Computed values

Ba2IrO4 (I4/mmm), (100) slab, 8.0 Å film; SCAN+rVV10 (remark: doubtful: it includes the strain energy of another functional's geometry); E_surf 1.2 J/m2
InSnBi (F-43m), (110) slab, 10.3 Å film; PET-OMat-S (machine-learned potential); E_surf 0.2 J/m2
VMo6 (R-3m), (10-11) slab, 3.7 Å film; r2SCAN+rVV10; E_surf 3.5 J/m2
YbCu2Si2 (I4/mmm), (100) slab, 7.8 Å film; hybrid DFT (HSE06) (remark: doubtful: it includes the strain energy of another functional's geometry); E_surf 1.4 J/m2
SrS3 (Aea2), (100) slab, 6.7 Å film; DFT-PBEsol; E_surf 0.3 J/m2
AgBiSF2 (Cmcm), (110) slab, 11.0 Å film; HSE03 (remark: doubtful: it includes the strain energy of another functional's geometry); E_surf 0.1 J/m2
SrY3In2 (Pmc21), (110) slab, 14.0 Å film; hybrid DFT (HSE06) (remark: doubtful: it includes the strain energy of another functional's geometry); E_surf 1.0 J/m2
RuZn3 (I4/mmm), (100) slab, 9.3 Å film; BEEF-vdW (remark: doubtful: it includes the strain energy of another functional's geometry); E_surf 1.6 J/m2
Cu6Al (R-3m), (11-20) slab, 6.5 Å film; EAM (force field); E_surf 1.4 J/m2
alpha-Ti (P63/mmc), (10-11) surface, 11.0 Å film; DFT (r2SCAN); E_surf 2.1 J/m2 [experiment: Ti (P63/mmc): mean surface energy 1.7 J/m²]
CoV (P63/mmc), (10-10) slab, 8.1 Å film; CHGNet 0.3.0 (machine-learned potential); E_surf 1.9 J/m2
Y6RhZn5 (Cmmm), (010) slab, 22.2 Å film; DFT (r2SCAN); E_surf 1.2 J/m2
Ga3Al2P3Sb2 (Imm2), (100) slab, 4.0 Å film; r2SCAN+SOC (remark: doubtful: it includes the strain energy of another functional's geometry); E_surf 0.6 J/m2
Cu4ZrS4 (I-42m), (001) slab, 5.3 Å film; DFT-PBEsol; E_surf 0.4 J/m2
PdNi2Si4 (R-3m), (11-20) slab, 9.1 Å film; N12 (remark: doubtful: it includes the strain energy of another functional's geometry); E_surf 1.5 J/m2
Pd5S2 (C2/c), (001) surface, 5.3 Å film; DFT (r2SCAN); E_surf 0.8 J/m2